orthorhombic lanthanum scandate (Pnma, no. 62), +2.4% axial strain along [010] at fixed cross-section | DFT (PBEsol) | energy difference ΔE with respect to the unstrained lattice 5.765 meV/atom | longitudinal stress in uniaxial tension (+) or compression (−) 5.663 GPa